Calculated properties

According to r2SCAN+rVV10, WC-type molybdenum phosphide (at 4.5 GPa) has a DOS within ~0.2 eV of EF of 0.353 states/eV per atom, a mean carrier speed at the Fermi energy of 6.677 10⁵ m/s, a Drude plasma energy ħω_p averaged over directions of 5.644 eV, an ωp (basal plane) of 5.315 eV, a Drude ħω_p (c-axis component) of 6.252 eV and a ρ × λ (directional average) of 11.29 10⁻¹⁶ Ω m².

At the PBE level, monoclinic AlV3O6 in Pm shows a DOS within ~0.2 eV of EF of 0.487 states/eV per atom, a near-EF spin polarization of 67.19 % and a maximum site-projected spin moment of 2.115 μB.

At the LDA level, hexagonal GaSb (gallium antimonide) in P6_3/mmc shows a DOS within ~0.2 eV of EF of 0.558 states/eV per atom, a mean carrier speed at the Fermi energy of 9.445 10⁵ m/s and an E − EWZ of 164.1 meV atom⁻¹.

At the r2SCAN level, WTiO4 in Cmmm (+1.5% biaxial strain in the (001) plane) shows a DOS within ~0.2 eV of EF of 0.579 states/eV per atom.

At the PBEsol level, monoclinic Bi2RuFeO6 in C2/m (at 3 GPa) shows a DOS within ~0.2 eV of EF of 0.616 states/eV per atom, a near-EF spin polarization of -31.71 % and a maximum site-projected spin moment of 2.838 μB.

At the r2SCAN level, monoclinic Ni3Sn2Bi2 in C2/m (+1.5% biaxial strain in the (001) plane) shows a DOS within ~0.2 eV of EF of 0.440 states/eV per atom, an E_strained − E_unstrained of 3.435 meV atom⁻¹ and a mean in-plane stress (negative in compression) of 1.974 GPa.

At the LDA level, hexagonal WSiC2 in P6_3mc shows a DOS within ~0.2 eV of EF of 0.478 states/eV per atom.

At the PBE level, tetragonal Fe2CoNi2 in I4mm shows a DOS within ~0.2 eV of EF of 1.431 states/eV per atom, a near-EF spin polarization of -8.39 % and a maximum site-projected spin moment of 2.362 μB.

According to PBEsol, monoclinic PtNiGeSi in Pm (at 7.5 GPa) has a DOS within ~0.2 eV of EF of 0.252 states/eV per atom.

At the LDA level, trigonal AlBAs2 in P-3m1 shows a DOS within ~0.2 eV of EF of 0.342 states/eV per atom.

According to PBEsol, Ti2WMoSi4 in Pmm2 (+3% biaxial strain in the (001) plane, other dimensions held) has a DOS within ~0.2 eV of EF of 0.442 states/eV per atom, an E_strained − E_unstrained of 34.39 meV atom⁻¹ and a mean in-plane stress (negative in compression) of 12.00 GPa.

According to LAK, TiWAl6 in C2/m has a DOS within ~0.2 eV of EF of 0.181 states/eV per atom.